NiSi (space group Pnma, no. 62), cadmium diffusing by the vacancy mechanism, substitutional on the Si site, paired with a Si vacancy, b < a < c setting by r²SCAN -> q_Bader(Cd) at the transition state 0.35 e, μ(Cd) at the transition state 0 μ_B, saddle-point relaxation volume 7.3 Å³, minimum Cd-Ni distance at the transition state 2.45 Å, minimum Cd-Si distance at the transition state 2.68 Å
single Cd atom on freestanding 1H-WS₂ monolayer with two adjacent S vacancies in the top S layer, adatom binding site reached from the lower side by r2SCAN+rVV10 -> Bader partial charge of cadmium 0.09 e, local magnetic moment on the Cd atom from Hirshfeld partitioning 0.00 μ_B, total magnetic moment 0.0 μ_B, shortest cadmium–sulfur distance 3.39 Å